DFT results

Crystal & Space group & Case & Functional & Result & measured \\
\hline
CsRbCdSiSe4 & C2/c, #15 & - & HSE06 hybrid DFT & calculated least direct gap 2.59 eV & - \\
Zr2Nb2C3O & R-3m & - & r2SCAN meta-GGA & volume 11.9 Å³/atom & - \\
Ru2TiGe & P4/mmm, #123 & - & r2SCAN+rVV10 & volume 13.8 Å³/atom & - \\
TaSbO5 & Cc, #9 & (010) slab & r2SCAN meta-GGA & surface energy 1.35 J/m2 & - \\
wurtzite beryllium selenide & P6_3mc, #186 & - & r2SCAN meta-GGA & density 4.23 g/cm³; energy above competing phases 7 meV/atom; cohesive energy 4.10 eV/atom & BeSe (F-43m): cohesive energy 725 kJ/mol (heats of formation); BeSe (sphalerite, F-43m): density 4.315 g/cm³ \\
Na3NdAs & P4/nmm & - & r2SCAN meta-GGA & phonon-limited resistivity at 300 K 23.8 μΩ cm & - \\
Y5Si3N9 & Cmce, #64 & - & r2SCAN meta-GGA & density 5.06 g/cm³; energy above competing phases 75 meV/atom; cohesive energy 6.20 eV/atom & - \\
ReRu2Al3Ge2 & P-4n2, #118 & - & r2SCAN, with independent particles & film's extinction coefficient k at 193 nm 2.79; film's refractive index n at 193 nm 2.30; thickness for an optical density of 3 at 193 nm 37 nm & - \\
Ti4GeSi7 & P-1, #2 & - & r2SCAN meta-GGA & spin polarisation of the current, negative for the minority spin 0.00 %; lowest plasma frequency of any direction 2.06 eV; highest plasma frequency of any direction 3.37 eV; resistivity times mean free path 27.0 10⁻¹⁶ Ω m²; resistivity times mean free path, along the best axis 21.5 10⁻¹⁶ Ω m²; resistivity times mean free path, along the worst axis 47.4 10⁻¹⁶ Ω m² & - \\
Zr4Ni4GaGe2As & I-42m, #121 & - & r2SCAN meta-GGA & density 7.34 g/cm³; energy above competing phases -4 meV/atom; cohesive energy 5.43 eV/atom & - \\
Cu2In2Te3S & C2, #5 & - & HSE06 hybrid DFT & calculated band gap 0.99 eV & - \\
KCuS & Cmcm, #63 & - & the Bethe-Salpeter equation (on r2SCAN's bands) & binding energy of the lowest singlet exciton by the Bethe-Salpeter equation 0.713 eV; height of the first bright exciton above the lowest singlet 0.000 meV; separation of the lowest singlet from the first that isn't dark 0.000 meV; total oscillator strength of the first bright exciton 3.28 per nm³; best-polarised oscillator strength of the first bright exciton 9.8 per nm³; height of the lowest singlet exciton above the lowest triplet 82.8 meV & - \\
TiTeO4 & Pna2_1, #33 & - & r2SCAN meta-GGA & density 5.50 g/cm³; energy above competing phases 105 meV/atom; cohesive energy 5.15 eV/atom & - \\
NiCuAl4 & P4/mmm, #123 & (001) slab, NM calculation & r2SCAN meta-GGA & work function 4.04 eV & - \\
VWO4 & P2_1/c, #14 & - & r2SCAN+U & net magnetic moment 0.50 μB/atom & - \\
titanium(II) oxide & P-62m, #189 & double counting: following, kelvin: 600, wavelength: 365 & r2SCAN+DMFT at 600 K with no U on the anions & paramagnet's gap in DMFT's optics 0.0 eV; reflectance at 365 nm by DMFT 62 %; absorption coefficient at 365 nm by DMFT 90.6 per μm; weight of the conductivity under 0.5 eV by DMFT, as a share of the bands' 83 %; solar absorptance of a metal's flat surface by DMFT 45 %; daylight transmittance of a metal's 10 nm film by DMFT 20 % & - \\